GST124 (space group R3m), atomically thin sheet, 2-layer slab / rev-vdW-DF2 (remark: doubtful) / work function: 4.40 eV